First-principles data

rhombohedral Ag1 In1 Se2 (space group R$\bar{3}$m) by r2SCAN+rVV10 => incompressibility 72 GPa [expt.: Ag1 In1 Se2 (chalcopyrite, I-42d): bulk modulus = 42 GPa]